Q: What does HSE06 give for ZnNiMnF₆ [P-31c, No. 163]?
A: The calculated minimum direct energy gap is 4.74 eV.